ωB97M-V without VV10//ωB97X-D3(BJ) run on gaseous AsMe2(OiPr), name: isopropoxydimethylarsine (remark: not checked against measurements) finished: α_iso (static, electronic) = 15.2 Å³
ωB97M-V without VV10//ωB97X-D3(BJ) run on gaseous VCp(OH), name: (cyclopentadienyl)(hydroxo)vanadium (remark: not checked against measurements) finished: α_iso (static, electronic) = 12.7 Å³
ωB97M-V without VV10//ωB97X-D3(BJ) run on gaseous P(NEtMe)2(OH), name: bis(ethylmethylamino)(hydroxy)phosphine (remark: not checked against measurements) finished: α_iso (static, electronic) = 18.2 Å³
ωB97M-V without VV10//ωB97X-D3(BJ) run on gaseous ZrCl3(dmae), name: trichloro(2-dimethylaminoethoxo)zirconium (remark: not checked against measurements) finished: α_iso (static, electronic) = 21.0 Å³
ωB97M-V without VV10//ωB97X-D3(BJ) run on gaseous Pt(CO)3(PMe3), name: tricarbonyl(trimethylphosphine)platinum (remark: not checked against measurements) finished: α_iso (static, electronic) = 22.0 Å³
ωB97M-V without VV10//ωB97X-D3(BJ) run on gaseous PtCpMe3, name: (cyclopentadienyl)trimethylplatinum (remark: not checked against measurements) finished: α_iso (static, electronic) = 19.8 Å³
ωB97M-V without VV10//ωB97X-D3(BJ) run on gaseous La(NH2)(NMe2)2, name: amidobis(dimethylamido)lanthanum (remark: not checked against measurements) finished: α_iso (static, electronic) = 19.8 Å³